Calculated properties

[DFT-PBEsol] Cu3Au-type PtCu3: electronic density of states near the Fermi level (within about 0.2 eV) = 0.494 states/eV per atom
[TASK] SrGaSi (#187): electronic density of states near the Fermi level (within about 0.2 eV) = 0.283 states/eV per atom, ⟨vF⟩ = 7.217 10⁵ m/s
[DFT-r2SCAN] Pt5Cu2Ga (#55), (100) surface plane, 5.4 Å slab: surface energy per unit area = 1.95 J/m²
[DFT-PBEsol] Cu2MnGaSe4 (#121), neutral vacant gallium site (Va_Ga), 32 atoms per supercell, pure elements as reference: E_f = 2.33 eV
[DFT-PBEsol] Yb2FeS4 (#141), cobalt-on-iron substitution (Co_Fe), on 1 of 4 sublattice sites: unit-cell parameter a = 7.530 Å, cell length c = 10.65 Å, mean dopant-site bond length (CN = 4) = 2.244 Å, per-atom volume change ΔV/V0 = -0.693 %
[HSEsol] Au2CuZn4 (#166), (0001) surface plane, 13.6 Å slab: computed Eg = 0.00 eV
[DFT-r2SCAN] MnNb2S6 (#12), freestanding sheet, N = 2 layers (remark: not the ground state): electronic density of states near the Fermi level (within about 0.2 eV) = 0.267 states/eV per atom, spin polarisation in the vicinity of the Fermi level = -59.43 %, maximum local spin moment = 3.236 μB
[r2SCAN+SOC] Mg3PtPd2Zn3 (#189), cadmium-on-zinc substitution (Cd_Zn), on 1 of 9 sublattice sites (remark: doubtful: it includes the strain energy of another functional's geometry): substitutional energy = 0.13 eV
[DFT-PBEsol] Ruddlesden–Popper Sr3Ti2O7 (I4/mmm), W substituting for Sr (12-fold site), 1 in 12 (remark: doubtful: the cell isn't fully relaxed): substitutional energy = 8.72 eV
[DFT (LDA)] TiCrIrZn (#216), (110) surface plane, 4.3 Å slab: electronic density of states near the Fermi level (within about 0.2 eV) = 0.890 states/eV per atom, spin polarisation in the vicinity of the Fermi level = -6.66 %, maximum local spin moment = 2.877 μB
[DFT-PBEsol] Pd7CuP2 (#139), (100) surface plane, 5.8 Å slab (remark: doubtful): electronic density of states near the Fermi level (within about 0.2 eV) = 0.401 states/eV per atom
[PBEsol+DMFT] TaMoSe3Te (#25): largest persistent d-electron local moment in the paramagnet = 0.208 μB, maximum instantaneous local moment of a d shell = 1.789 μB
[r2SCAN+SOC] Pt6Ag5 (#12), (100) surface plane, 7.4 Å slab (remark: doubtful: it includes the strain energy of another functional's geometry): surface energy per unit area = 1.76 J/m²
[DFT-r2SCAN] Ni3Cu (#12), neutral copper on the nickel site (Cu_Ni) (next to 3 Cu and 9 Ni), 36 atoms/cell: electronic density of states near the Fermi level (within about 0.4 eV) = 0.967 states/eV per atom, spin polarisation in the vicinity of the Fermi level = -67.55 %, net spin magnetisation per cell = 16.34 μB, maximum local spin moment = 0.702 μB
[HSE06+D3] Li2HfCl6 (lithium hafnium chloride) (#148), freestanding sheet, 1 layer thick: computed Eg = 5.70 eV
[DFT-HSE06] Sc2BiSbS4 (#5): volume per atom = 24.2 A^3/atom
[DFT-PBEsol] Hf2InN (#160): lowest zone-center optical phonon frequency (negative if imaginary) = 78.79 cm-1
[HSE06+D3] La2SnI2 (#164), freestanding sheet, N = 3 layers: E_vac − E_CBM = 4.18 eV
[r2SCAN+D3(BJ)-ATM] Ta2PdS6 (C2/m), Cl substituting for S (site 2 of 3), 1 in 18: electronic density of states near the Fermi level (within about 0.4 eV) = 0.160 states/eV per atom
[DFT-HSE06] Sr2GeO4 (Fddd): computed lowest direct bandgap = 5.352 eV
[DFT-HSE06] Zr4InC2S (#187), (11-20) surface plane, 6.7 Å slab: electronic density of states near the Fermi level (within about 0.2 eV) = 0.392 states/eV per atom
[r2SCAN+rVV10] CsNiI3 (#194) (remark: not the ground state): maximum local spin moment = 1.428 μB
[DFT-PBEsol] Na3HoCl6 (#14), (001) surface plane, 10.1 Å slab (remark: doubtful: the cells may be in different spin or electronic states, so their differences needn't come from the stated change): E_vac − E_CBM = 5.62 eV
[DFT-HSE06] M-type gadolinium tantalate (#15), zinc-on-tantalum substitution (Zn_Ta), on 1 of 8 sublattice sites: computed largest energy gap near the Fermi level = 3.964 eV, computed highest occupied to lowest unoccupied eigenvalue gap = 0.294 eV, net spin magnetisation per cell = 53 μB, maximum local spin moment = 6.847 μB
[MS-PBEl] BaSrPd2Zn2 (#164), neutral strontium on the barium site (Sr_Ba), 24 atoms/cell: electronic density of states near the Fermi level (within about 0.4 eV) = 0.410 states/eV per atom
[DFT-r2SCAN] Cd2Zn3SSe4 (#160), neutral vacant cadmium site (Va_Cd) (next to 4 Se), 30 atoms/cell: mean outward relaxation of the nearest neighbours around the defect = -0.242 Å, largest displacement of a host atom = 0.280 Å
[DFT-PBEsol] UCuPO (#129), (100) surface plane, 7.4 Å slab: net spin moment = 0.50 μB/atom
[DFT-HSE06] NaFeO2 (Pc), Mn substituting for Fe, 1 in 8: unit-cell parameter a = 5.756 Å, lattice parameter b = 6.992 Å, cell length c = 5.431 Å, mean dopant-site bond length (CN = 4) = 1.863 Å, per-atom volume change ΔV/V0 = 0.142 %
[DFT-HSE06] Co4NiCu (P3m1), (11-20) surface, 4.9 Å film (remark: doubtful: the run may have ended in a false, metastable or unconverged electronic or spin state): net spin moment = 1.44 μB/atom
[vdW-DF2] TlCrO2Cl2 (Pmm2): volume per atom = 19.8 A^3/atom
[DFT-PBEsol] MgHg2Se3 (#44), (100) surface plane, 6.5 Å slab: ionisation energy = 5.53 eV
[LDA (VWN)] hcp cobalt, (0001) surface plane, 13.9 Å slab: computed Eg = 0.00 eV [expt.: bulk Co (P63/mmc): band gap 0 eV (a metal, no gap)]